- Ga3RhSc4 [P4/mmm], (1 1 0) face, 7.0-Å-thick slab: HSE electronic density of states near the Fermi level (within about 0.2 eV) 0.606 states/eV per atom
- CNNbTa [P3m1]: r²SCAN electronic density of states near the Fermi level (within about 0.2 eV) 0.495 states/eV per atom, Fermi velocity averaged over the Fermi surface 3.881 10⁵ m/s
- S2Sb [C2/m], Te_S (site 1 of 4), 6.25% Te doping: HSE06+D3 (remark: doubtful: the cells may differ in a second way, such as a distortion that only some of them made, so their differences needn't come from the stated change) calculated largest spacing between adjacent energy levels near the Fermi level 1.847 eV, calculated energy gap between occupied and unoccupied states 1.847 eV
- NbCrCo [Amm2], neutral Nb-on-Co antisite (next to 4 Co, 2 Cr and 6 Nb), 36-atom cell: GGA-PBEsol electronic density of states near the Fermi level (within about 0.4 eV) 1.194 states/eV per atom
- Ga3Nb10Sn3 [P1], neutral Va_Nb (site 5 of 6), relative to the pure elements, supercell of 32 atoms: HSE (remark: doubtful: it includes the strain energy of another functional's geometry) ΔE_f 2.07 eV
- Cd6SrZn4 [P-6m2]: MS-B86bl electronic density of states near the Fermi level (within about 0.4 eV) 0.285 states/eV per atom
- MoRh8W3 [Cm]: GGA-PBEsol average volume per atom 14.0 Å3/atom
- Sc4Zr [I4/m], (1 1 0) face, 5.1-Å-thick slab: r²SCAN electronic density of states near the Fermi level (within about 0.2 eV) 2.209 states/eV per atom
- Y3NiPtAg3 [P-62c]: TM electronic density of states near the Fermi level (within about 0.4 eV) 0.625 states/eV per atom
- ZrHgS2 [C2/c], (100) surface, 9.3 Å film: HISS (remark: doubtful: it includes the strain energy of another functional's geometry) γ_surf 0.50 J/m²
- Al3Ge2Sc2, (100) film, ca. 10 Å thick, in the ordered crystal's own setting: GGA-PBEsol electronic density of states near the Fermi level (within about 0.2 eV) 0.568 states/eV per atom
- GaNiPdSc [F-43m], Ti_Sc, 1 in every 8 substituted: r²SCAN electronic density of states near the Fermi level (within about 0.4 eV) 0.578 states/eV per atom
- L12 PtNi3 [Pm-3m], Mg substituting for Pt, 1 in 8: r²SCAN energy of substitution 0.15 eV
- GaSbSe2Te, As_Se (2-fold site) in a sheet, 1 in every 8 substituted: GGA-PBEsol (remark: doubtful: the cells may differ in a second way, such as a distortion that only some of them made, so their differences needn't come from the stated change) energy of substitution 1.30 eV
- B2Cu2HgSe8Zn3 [C2]: BEEF-vdW (remark: doubtful: it includes the strain energy of another functional's geometry) formation enthalpy -0.29 eV per atom
- Cl2Pd, sheet: TASK conduction band minimum below the vacuum level 5.39 eV